Calculated properties

DFT-r2SCAN gives triclinic Li2Mo2O10U (P-1, No. 2) a nearest-neighbour bond length d(Mo–O) of 1.74 Å, a nearest-neighbour bond length d(U–O) of 1.81 Å and a nearest-neighbour bond length d(Li–O) of 2.00 Å.